DFT results

reaction MoCp(CO)2(NO)* → MoCp(CO)(NO)* + CO* on Mo(110) precovered with 6.8 O per nm², periodic surface cell of 1.75 square nanometres by harmonic transition-state theory on optB88-vdW//rev-vdW-DF2 (remark: the same calculation in rev-vdW-DF2 missed its lab check on clean surfaces' barriers; the barrier may be too high, as the path starts above the reactants' lowest state; may be too fast, as any rise to the separated fragments isn't counted) -> log10 of the reactive sticking coefficient at 300 °C, neglecting site blocking by the layer 0.0